Simulation summary

Task: estimate the rev-vdW-DF2 result for Cr in Im-3m.
Answer: density of states within about 0.4 eV of the Fermi level 0.808 states/eV per atom

Task: estimate the optB88-vdW result for indium replacing silicon in orthorhombic PtSi in #62 (12.5% In substitution).
Answer: density of states within about 0.4 eV of the Fermi level 0.223 states/eV per atom

Q: What does PBE give for gold replacing nickel in NiCo2Fe3 in #123 (substitution level 1/4)?
A: The density of states within about 0.4 eV of the Fermi level is 0.883 states/eV per atom, the spin polarisation near the Fermi level is -59.78 % and the largest spin moment on one atom is 2.726 μB.

Task: estimate the PBE+D3(BJ) result for bromine replacing tellurium (next to 3 Sb) in InSbTe3 in #160 (16.7% Br substitution).
Answer: density of states within about 0.4 eV of the Fermi level 0.314 states/eV per atom

Q: What does LDA give for As substituting for Si in TiGeSi in F222 (1 in 12)?
A: The density of states within about 0.4 eV of the Fermi level is 0.357 states/eV per atom.

Q: What does PBEsol give for a neutral Os-on-Mo antisite in A15 Mo3Os in Pm-3n (32-atom cell)?
A: The density of states within about 0.4 eV of the Fermi level is 0.956 states/eV per atom.

Q: What does PBEsol give for Al3TiO6 in #146?
A: The density of states within about 0.4 eV of the Fermi level is 0.337 states/eV per atom, the spin polarisation near the Fermi level is 97.61 %, the largest spin moment on one atom is 0.664 μB and the energy of mixing from Al2O3 and Ti2O3 in the R-3c structure is 102.2 meV/atom.

Task: estimate the LDA result for Bi substituting for Mo (site 2 of 2) in MoN in P63/mmc (1 in 16).
Answer: density of states within about 0.4 eV of the Fermi level 0.442 states/eV per atom

Task: estimate the LDA result for Li3Au in Fm-3m.
Answer: density of states within about 0.4 eV of the Fermi level 0.334 states/eV per atom

Task: estimate the PBEsol result for Pt2Si3 in #194.
Answer: density of states within about 0.4 eV of the Fermi level 0.277 states/eV per atom

Q: What does PBEsol give for a sheet of VNbS4?
A: The density of states within about 0.4 eV of the Fermi level is 0.593 states/eV per atom, the spin polarisation near the Fermi level is 16.65 % and the largest spin moment on one atom is 0.792 μB.

Q: What does PBE give for V2Co3Si4 in #164?
A: The density of states within about 0.4 eV of the Fermi level is 0.485 states/eV per atom.

Task: estimate the PBEsol result for Nb2PbBaO6 in #123.
Answer: density of states within about 0.4 eV of the Fermi level 0.287 states/eV per atom

Task: estimate the r2SCAN+D3(BJ) result for iodine replacing tellurium (9-fold site) in W3TaS6Te2 in #156 (substitution level 1/6) (remark: doubtful).
Answer: density of states within about 0.4 eV of the Fermi level 0.170 states/eV per atom

Q: What does PBE give for aluminum replacing cadmium in PbCdTi2 in #47 (substitution level 1/8)?
A: The density of states within about 0.4 eV of the Fermi level is 0.911 states/eV per atom.

Task: estimate the PBEsol result for carbon replacing nitrogen (site 1 of 4) in Mo3Nb3N4 in #99 (25% C substitution).
Answer: density of states within about 0.4 eV of the Fermi level 0.428 states/eV per atom

Q: What does r2SCAN+rVV10 give for germanium replacing silicon (next to 4 Co) in NiCo2Si6 in #164 (substitution level 1/24)?
A: The density of states within about 0.4 eV of the Fermi level is 0.236 states/eV per atom.

Task: estimate the PBE result for ordered TiTe0.25S0.75 in #187.
Answer: density of states within about 0.4 eV of the Fermi level 0.710 states/eV per atom

Q: What does PBE give for YLa3As4 in #139?
A: The density of states within about 0.4 eV of the Fermi level is 0.139 states/eV per atom.

Q: What does vdW-DF-cx give for TiTaSi4 in F222?
A: The density of states within about 0.4 eV of the Fermi level is 0.280 states/eV per atom.

Q: What does LAK give for As substituting for Si (next to 5 Si, 3 Ta and 2 Ti) in Ta3TiSi8 in C222 (12.5% As)?
A: The density of states within about 0.4 eV of the Fermi level is 0.256 states/eV per atom.

Task: estimate the r2SCAN result for Hf2CoNiPt2Si4 in Cm.
Answer: density of states within about 0.4 eV of the Fermi level 0.530 states/eV per atom

Task: estimate the LDA result for ordered Ta0.25Nb0.75C in #221 (remark: doubtful).
Answer: density of states within about 0.4 eV of the Fermi level 0.337 states/eV per atom

Task: estimate the LDA result for TaNBr in #156.
Answer: density of states within about 0.4 eV of the Fermi level 0.398 states/eV per atom

Task: estimate the PBEsol result for antimony replacing tin in ordered Sn0.5Ge0.5 in #166 (substitution level 1/14).
Answer: density of states within about 0.4 eV of the Fermi level 0.197 states/eV per atom

Task: estimate the WC result for lead replacing platinum (next to 6 Cu and 6 Pt) in Al2Cu3Pt5 in #12 (substitution level 1/15).
Answer: density of states within about 0.4 eV of the Fermi level 0.480 states/eV per atom

Task: estimate the GFN1-xTB (tight binding) result for Ge3CSi12 in #146.
Answer: density of states within about 0.4 eV of the Fermi level 0.242 states/eV per atom and energy of mixing from GeSi3 and CSi3 in the R-3 structure 41.64 meV/atom

Q: What does PBEsol give for Fe3Re in #194?
A: The density of states within about 0.4 eV of the Fermi level is 1.047 states/eV per atom.

Q: What does LAK give for Mo substituting for W in hexagonal WC in P-6m2 (25% Mo)?
A: The density of states within about 0.4 eV of the Fermi level is 0.145 states/eV per atom.

Q: What does RPBE give for PdCo3GeSi3 in #146 (remark: doubtful: the average over energy may be far from the value at the Fermi level itself, and can even change the other way)?
A: The density of states within about 0.4 eV of the Fermi level is 0.371 states/eV per atom.

Task: estimate the r2SCAN result for Sr4Pd8As4BiSbP2 in #107.
Answer: density of states within about 0.4 eV of the Fermi level 0.406 states/eV per atom and energy of mixing from Sr2Pd4As2SbP and Sr2Pd4As2BiP in the P4mm structure 0.904 meV/atom

Task: estimate the PW91 result for the (11-20) PtSrAs surface in #194 (t_film = 8.6 Å).
Answer: density of states within about 0.4 eV of the Fermi level 0.684 states/eV per atom